[LDA] Ge2MnTe4, sheet: theoretical band gap = 0.00 eV
[r2SCAN] SnSrTa2O6 (P4/mmm): theoretical band gap = 0.00 eV